Calculated properties

Q: What does DFT-r2SCAN give for an O atom (bonded to 2 In and 1 Ga; to 3 In and 1 Ga without the defect; 2.19 Å from the defect) at an O vacancy (charge +2; the missing O was bonded to 2 In and 1 Ga; nearest metals In at 2.2 Å, In at 2.2 Å, Ga at 2.3 Å, Ga at 3.5 Å and Ga at 3.5 Å) in In-Ga-O in the amorphous phase (In:Ga at. ratio 1:1) (remark: such values missed their lab check; a learned potential made the glass)?
A: The ¹⁷O C_Q is 5.31 MHz and the η (EFG) is 0.37.

Q: What does r2SCAN+rVV10 give for SiH3Cl adsorbed on Ru(0001), with a quarter layer of O in hcp hollows (2×2) (coverage 0.99 per nm², intact) (remark: not checked against measurements; at best metastable, as a reacted form is lower in r2SCAN+rVV10)?
A: The energy of adsorption, negative when adsorption is favorable is -0.82 eV.

Task: estimate the r2SCAN+rVV10 result for the reaction C3H9OSi* + H2 → C3H10OSi + H* at a full inhibitor layer of (dimethylamino)trimethylsilane (bound by SiMe3(NMe2) + H* → SiC3H9* + C2H7N; 3.9 per nm²) on amorphous Ta₂O₅ film surface with an areal OH density of 4.7/nm² (surface cell area 1.27 nm²) (remark: one patch of a glass that a learned potential made; the slab has a lower form).
Answer: H–O separation at the saddle point for the bond that forms 1.23 Å, H–Ta separation at the saddle point for the bond that forms 1.97 Å, H-H distance at the transition state, for a bond that the reaction breaks 0.94 Å, shorter of the two scissile oxygen–tantalum bond distances at the transition state 2.07 Å, oxygen–tantalum distance in the transition state for the longer of the two such bonds broken in the reaction 3.34 Å and lower bound on the imaginary frequency of the transition state 340 cm⁻¹

Task: estimate the TASK on r2SCAN geometries result for heavily tin-doped GaAs (F-43m, 1.4×10²¹ dopant atoms/cm³ on 6.25% of the gallium sites) (neutral dopants in a periodic supercell, undoped r2SCAN lattice parameters, without SOC) (remark: not checked against measurements; the Fermi level is uncertain; the sampled k-points may miss some valleys).
Answer: Fermi level relative to the conduction band minimum 0.715 eV

Task: estimate the DFT-r2SCAN result for a Zn atom (bonded to 3 O; 2.33 Å from the defect) at interstitial H (charge -1; as a hydroxyl; nearest metals Zn at 2.3 Å, In at 2.5 Å, In at 2.6 Å, In at 3.0 Å and Ga at 3.5 Å) in underdense amorphous InGaZnO₄ of density 5.53 g/cm³ (remark: such values missed their lab check; a learned potential made the glass; metals trap two of the electrons, and in HSE06 such forms are almost never as stable as charge +1; includes a lasting rearrangement of the glass).
Answer: nuclear quadrupole coupling constant C_Q of ⁶⁷Zn 47.2 MHz and η (EFG) 0.80

Q: What does rev-vdW-DF2 give for the reaction SiH2F2* → SiH2F* + F* on Rh(111) (remark: this method missed its lab check; it probably has a faster way to split; only an estimate, as no saddle converged; a reactant or product has no intact minimum)?
A: The apparent activation energy relative to the gas-phase reactant is -0.17 eV.

Task: estimate the DD-RSH-CAM result for hydrogen at the oxygen position in HfZrO₄ (P1̄) (at the 2i position of the ordered alloy, a site surrounded by 1 Hf, 2 Zr and 1 O atoms at 2.20 Å on average) (remark: the carriers may be the host's own; a further charge may be stable; this method missed its lab check).
Answer: max. stable charge state q 1 e

Task: estimate the r2SCAN ΔSCF result for a silicon–vacancy defect pair (Si(Ge)–Va(O)) in rutile GeO₂ (P4₂/mnm) (charge 0, atom: O with 1 Si at 1.67 Å and 2 Ge at 1.90 Å, 1.7 Å from the defect) (remark: such values missed their lab check).
Answer: O 1s XPS chemical shift relative to the defect-free host 0.74 eV, initial-state O 1s binding-energy shift with respect to the pristine crystal 0.41 eV and final-state relaxation contribution to the O 1s BE shift from the perfect-lattice value 0.33 eV

Q: What does RPBE on r2SCAN geometries give for Si migration by the vacancy mechanism in Ir (Fm-3m) (on Ir's site, paired with a vacancy of Ir) (remark: not checked against measurements)?
A: The migration energy for three-dimensional diffusion is 1.56 eV, the energy of the highest solute–vacancy exchange transition state above the lowest-energy solute–vacancy pair is 0.09 eV and the solute–vacancy binding enthalpy at 0 K (positive when the pair is bound) is 0.14 eV.

Q: What does HSE06 on r2SCAN geometries give for an O atom (bonded to 2 In and 2 Zn; 2.83 Å from the defect) at interstitial H (charge +1; as a hydroxyl; nearest metals Zn at 2.4 Å, Zn at 2.5 Å, Zn at 2.6 Å, Zn at 2.6 Å and Zn at 2.7 Å) in In-Zn-O in the amorphous phase (In:Zn at. ratio 1:5) (remark: such values missed their lab check; a learned potential made the glass; includes a lasting rearrangement of the glass)?
A: The ¹⁷O C_Q is 3.93 MHz.

Q: What does ωB97M-V//r2SCAN+rVV10 give for InMe2Cl adsorbed on hydroxylated α-Al2O3(0001), with 15.3 bridging OH per nm² (0.73 intact molecules per nm²) (remark: not checked against measurements; counts from the monomer, though the vapour can be largely dimers)?
A: The energy of adsorption, negative when adsorption is favorable is -1.71 eV.

Q: What does RPBE//rev-vdW-DF2 give for the reaction Rh(C2H5)F* → RhF* + C2H5* on Al/Rh-terminated RhAl(110) (remark: this method puts whole depositions too far uphill)?
A: The reaction energy with each species adsorbed separately is 0.59 eV.

Q: What does DFT-HSE06 give for a carbon–oxygen defect pair (C(Si)–O(N)) in beta-Si₃N₄ (charge -2, spin 1/2, on the N site with 3 Si at a mean 1.74 Å, about C1 symmetry, nucleus: C with 2 N at 1.45 to 1.46 Å and 1 Si at 1.95 Å, part of the defect and with the most spin)?
A: The isotropic ¹³C hyperfine coupling constant is 177 MHz, the b(¹³C) (where A∥ = a + 2b) is 76.9 MHz, the Voronoi spin population of the atom is 0.699 electrons, the l = 0 projected spin population in the atom's PAW sphere is 0.038 electrons and the p-orbital spin population in the atom's PAW sphere is 0.404 electrons.

Task: estimate the r2SCAN+rVV10 result for anatase TiO2 with 2 La for Ti and 1 W for Ti in 8 formula units (lowest arrangement found, stress-free, space group P1) (remark: not checked against measurements; the anatase cell is probably only metastable; the anatase cell is partly reconstructed).
Answer: average bond length dav of Ti 1.923 Å, effective coordination number of Ti 5.2, average bond length dav of La 2.426 Å, effective coordination number of La 6.5, average bond length dav of W 1.848 Å and effective coordination number of W 4.9

Q: What does transition-state theory on rev-vdW-DF2//r2SCAN+rVV10 give for the reaction O-H* + MoCp2H2 → O-MoH(C5H5)2* + H2 (MoCp2H2 = bis(cyclopentadienyl)dihydridomolybdenum) on amorphous SiO2 with 4.1 OH per nm² (1.45 nm² cell, gas at 10 Pa) (remark: this method missed its lab check on sticking probabilities; a higher saddle may lie on the way; one patch of a glass that a learned potential made; the adsorbed and transition states count from slightly different forms of the surface; the reference surface relaxed to a lower form; the slab has a lower form; the surface rearranged as it relaxed)?
A: The log10 of the site-normalised net rate (s⁻¹) at 150 °C, parallel reactions not considered is -3.3, the log10 of the site-normalised net rate (s⁻¹) at 250 °C, parallel reactions not considered is -2.7, the log10 of the site-normalised net rate (s⁻¹) at 350 °C, parallel reactions not considered is -2.3 and the log10 of the site-normalised net rate (s⁻¹) at 450 °C, parallel reactions not considered is -2.0.

Q: What does scalar-relativistic r2SCAN give for an isolated system of one neutral zirconium atom and one neutral mercury atom (lowest electronic state identified)?
A: The energy of the second-lowest electron configuration found relative to the lowest at r = 2.6 Å is 0.27 eV and the energy of the second-lowest electron configuration found relative to the lowest at r = 2.8 Å is 0.18 eV.